When the Zn2AsBr(11-20) surface (space group No. 160) (6.1 Å film) is calculated with WC, the electron affinity is 3.87 eV. When the Ti5C2N3(100) surface (space group No. 12) (8.7 Å film) is calculated with GGA-PBE, the density of states within about 0.2 eV of the Fermi level is 0.512 states/eV per atom.